Computed values

## VMn2As4 (C2/m)
r²SCAN results
As 4p PDOS per atom integrated over occupied states: 3.7
EF-referenced center of mass of the occupied As 4p partial DOS: -3.23 eV

## ZrSe2S (P21/m)
r²SCAN+rVV10 shifted to the HSE06 gap results
computed E_onset − Eg: 0.51 eV
direct-transition absorption onset at α = 10 × 10⁴ cm⁻¹: 2.20 eV
α_direct at λ = 589 nm: 8.0 per μm
ideal solar cell efficiency for a 0.5 μm thick absorber with direct absorption only: 18.7 %

## Ruddlesden-Popper BaLa2Fe2O7
r²SCAN+U results
stiffness coefficient c11: 252 GPa
stiffness coefficient c12: 98.5 GPa
stiffness coefficient c13: 122 GPa
stiffness coefficient c33: 244 GPa
stiffness coefficient c44: 91.4 GPa
stiffness coefficient c66: 88.6 GPa

## Na3BaSr2BiAs2 (Amm2)
HSE results
computed VBM–CBM gap: 1.2 eV

## MgIrIn4 (I4/mcm)
r²SCAN results
R(450 nm): 54 %
R(550 nm): 52 %
R(633 nm): 48 %
R(650 nm): 48 %

## Ba3SnI2 (C2/m)
r²SCAN+rVV10 results
heat of formation: -1.5 eV/atom

## Pt2AuB (R-3m)
r²SCAN results
Pt 5d partial density of states at the Fermi level per eV per Pt atom: 0.16
Au 5d partial density of states at the Fermi level per eV per Au atom: 0.049
B 2p partial density of states at the Fermi level per eV per B atom: 0.21

## TbNi3Ga2 (P6/mmm)
r²SCAN results
R(450 nm): 46 %
R(550 nm): 60 %
R(633 nm): 64 %
R(650 nm): 63 %

## Ca2Ir2Zn (Immm)
r²SCAN results
net magnetic moment μ: 0.0 μB per atom

## RbCrSnO4 (Pm)
r²SCAN+U shifted to the HSE06 gap results
long-wavelength refractive index: 1.82
electronic part of the relative permittivity (εel): 3.30
refractive index n (λ = 589 nm): 1.85
optical anisotropy Δn in the long-wavelength limit: 0.142
optical anisotropy Δn (589 nm): 0.156
Abbe value: 34

## La2Rh3Bi5 (Cmc21)
r²SCAN+rVV10 results
shortest Rh–Bi distance: 2.71 Å
shortest La–Rh distance: 2.78 Å
shortest La–Bi distance: 3.29 Å

## CuAu2Zn6 (Immm)
r²SCAN results
real permittivity ε′ at 633 nm: -22
dielectric loss factor ε″ at 633 nm wavelength: 13

## Zr4PdC2 (Cmcm)
r²SCAN results
unscreened Drude plasma frequency ħω_p: 2.93 eV
minimum unscreened plasma energy over polarizations: 1.62 eV
lowest plasmon energy ħω_pl: 15.51 eV
fraction of incident sunlight absorbed by an opaque specimen: 47 %
light transmittance τv of a 10 nm layer: 35 %
hyperbolic spectral bandwidth Δ(ħω): 0.00 eV

## CaIrO3 (R-3c)
r²SCAN results
heat of formation: -1.8 eV/atom

## Li2ThS3 (C2/m)
r²SCAN results
hole effective mass along a direction 3° from [10−1]: 0.97 m₀
hole effective mass along a direction 6° from [101]: 1.3 m₀
mh* along b: 2.3 m₀

## Ca3IrZn (P21/c), 193Ir Mössbauer spectrum
r²SCAN results
chemical isomer shift of Ir relative to iridium metal: 1.87 mm/s

## ScTiRh4Al2 (P4/mmm)
r²SCAN results
Al 3p PDOS per atom integrated over occupied states: 2.2
EF-referenced center of mass of the occupied Al 3p partial DOS: -3.97 eV

## Zr3CN2 (Immm)
r²SCAN results
remark: metallic, and in good metals electrons carry most of the heat
Wiedemann–Franz electronic thermal conductivity at 300 K: 52 W/(m·K)
ratio of bulk to shear moduli (K/G): 1.45
longitudinal acoustic velocity: 8.30 km s⁻¹
speed of sound (transverse waves): 4.98 km s⁻¹
average elastic wave velocity vm: 5.51 km s⁻¹
TD: 708 K
κph,min: 1.9 W/(m·K)

## C11H18N2O3S2 (P-1)
r²SCAN+rVV10 results
CBM effective mass: 2.60 m₀

## FeRhSe2 (P-4m2)
r²SCAN+rVV10 results
Fe 3d partial density of states at the Fermi level per eV per Fe atom: 0.30
Rh 4d partial density of states at the Fermi level per eV per Rh atom: 0.58
Se 4p partial density of states at the Fermi level per eV per Se atom: 0.25

## Rb2UF6 (Immm)
HSE results
maximum absolute site-projected moment within U spheres: 1.68 μB

## Y2GaP (Cmcm)
r²SCAN results
Y 4d PDOS per atom integrated over occupied states: 1.9
Ga 4s PDOS per atom integrated over occupied states: 1.1
EF-referenced center of mass of the occupied Ga 4s partial DOS: -6.28 eV
Ga 4p PDOS per atom integrated over occupied states: 2.4
EF-referenced center of mass of the occupied Ga 4p partial DOS: -1.89 eV
P 3p PDOS per atom integrated over occupied states: 4.0

## Y2Ta4Ga3N3 (C2/c)
r²SCAN results
Ga 4p PDOS per atom integrated over occupied states: 2.3
EF-referenced center of mass of the occupied Ga 4p partial DOS: -3.46 eV
N 2p PDOS per atom integrated over occupied states: 4.0
EF-referenced center of mass of the occupied N 2p partial DOS: -6.20 eV

## PtN2S2 (C2/m)
HSE results
computed smallest direct gap: 2.79 eV
computed E_gap with SO coupling: 2.67 eV
computed direct band gap with SOC: 2.76 eV